DFT results

Q: What does r2SCAN meta-GGA give for strontium hafnate (SrHfO3) (Cmcm) (biaxially strained by +1% in the (001) plane)?
A: The unit-cell parameter a is 8.212 Å, the lattice constant b is 8.309 Å, the unit cell dimension c is 8.122 Å, the crystallographic density Dx is 7.530 g/cm³, the mean nearest-neighbour (NN) spacing is 2.191 Å and the minimum distance from Sr to its nearest neighbors is 2.549 Å.
Experimentally, unstrained SrHfO3 (orthorhombic perovskite, Pnma) has a density of 7.6 g/cm³.

Q: What does HSE06 hybrid DFT give for Ge2HfO8Ti (Cm)?
A: The unit-cell parameter a is 10.46 Å, the lattice constant b is 3.765 Å, the unit cell dimension c is 7.510 Å, the crystallographic density Dx is 6.003 g/cm³, the mean nearest-neighbour (NN) spacing is 1.891 Å and the β (conventional cell) is 110.9 degrees.